At the DD-RSH-CAM level, interstitial H in Ba3Si4P6 in P21/m shows a transition level ε(+1/0) measured from the VBM of 1.13 eV and a transition level ε(+1/0) measured down from the CBM of 0.00 eV. At the r²SCAN with HSE06 band edges level, a beryllium vacancy defect in Be1 Li1 N1 in P21/c shows a transition level ε(-1/-2) measured from the VBM of 2.14 eV and a transition level ε(-1/-2) measured down from the CBM of 1.76 eV. According to r²SCAN with HSE06 band edges, antisite gallium on the magnesium sublattice in Ga1 Mg2 N4 P1 in Pmn21 (remark: further charges may be stable) has a transition level ε(+1/-1) measured from the VBM of 3.77 eV and a transition level ε(+1/-1) measured down from the CBM of 0.28 eV. At the r²SCAN+rVV10 with HSE06 band edges level, a substitutional nitrogen impurity at the selenium site in S1 Se1 W1 in P-3m1 shows a transition level ε(0/-1) measured from the VBM of 0.21 eV and a transition level ε(0/-1) measured down from the CBM of 1.18 eV.